DFT results

formula  system  method  remark  initial-state O 1s binding energy relative to the average for oxygen in the defect-free film [eV]  change in the atom's initial-state O 1s binding energy on introducing the defect [eV]
InGaZnO₄ quenched into the amorphous state at 3 K ps⁻¹  O atom (bonded to 2 In and 3 Zn; to 2 In and 2 Zn without the defect; 2.77 Å from the defect) at an O vacancy (charge 0; the missing O was bonded to 1 In, 1 Ga and 2 Zn; nearest metals Zn at 1.4 Å, Zn at 1.7 Å, In at 2.3 Å, Ga at 2.7 Å and Ga at 3.1 Å)  r2SCAN meta-GGA  not checked against measurements; a learned potential made the glass; includes a lasting rearrangement of the glass; with the core hole its sign may differ  -0.22  -0.10